Simulation summary

1. Mg7HgSe6Te2 (Amm2): PET-OMAD-S (machine-learned potential) bulk modulus 42 GPa
2. Al4TaC4 (P-3m1): SevenNet-0 (machine-learned potential) bulk modulus 179 GPa
3. vulcanite copper monotelluride: rev-vdW-DF2 bulk modulus 29 GPa
4. NbNH (Pmn21): SevenNet-0 (machine-learned potential) bulk modulus 177 GPa
5. In6PAs2Sb3 (P3m1): r2SCAN bulk modulus 50 GPa
6. Cd3ZnS3Se (R3m): Stillinger-Weber (force field) bulk modulus 65 GPa
7. Sc2In2GaN5 (R3m): MACE-MPA-0 (machine-learned potential) bulk modulus 174 GPa
8. In2GaPAs2 (Immm): PET-OMat-S (machine-learned potential) bulk modulus 60 GPa
9. zinc-blende ZnS: r2SCAN bulk modulus 80 GPa; vs lab value: bulk modulus = 76.6 GPa (β)
10. SrCa2F6 (I4/mmm): LDA bulk modulus 101 GPa
11. fcc ruthenium: MACE-MPA-0 (machine-learned potential) bulk modulus 322 GPa; vs lab value: Ru (P63/mmc): bulk modulus = 320.8 GPa (300 K)
12. WRuN2 (P63/mmc): PET-MAD-S 1.6 (machine-learned potential) bulk modulus 308 GPa
13. Mn6SnGe (P4/mmm): SevenNet-l3i5 (machine-learned potential) (remark: not the ground state) bulk modulus 102 GPa
14. SrZrS2F2 (P4mm): SevenNet-0 (machine-learned potential) bulk modulus 100 GPa
15. LiTi2Se4 (Fd-3m): MACE-MPA-0 (machine-learned potential) bulk modulus 44 GPa
16. Au3TaS2Te2 (Cmm2): MACE-MPA-0 (machine-learned potential) bulk modulus 20 GPa
17. HfSiC2 (P63mc): MACE-MPA-0 (machine-learned potential) (remark: doubtful: it relaxed to a cell whose proportions differ from the given one's by over 8%) bulk modulus 154 GPa
18. Au5Cu3Sn8 (P-3m1): PET-OMat-S (machine-learned potential) bulk modulus 72 GPa
19. Fe3Co7 (Amm2): EAM (force field) bulk modulus 170 GPa
20. elpasolite CLLC (Fm-3m): RPBE bulk modulus 19 GPa
21. Fe6CoPt (P4/mmm): PBEsol bulk modulus 216 GPa
22. Hf2Zr2CN2 (R3m): SevenNet-l3i5 (machine-learned potential) bulk modulus 205 GPa
23. Nb3Mo3NiAl (Pmm2): PET-OMat-S (machine-learned potential) bulk modulus 185 GPa
24. Ag2TaNbO6 (R-3): MACE-MPA-0 (machine-learned potential) bulk modulus 164 GPa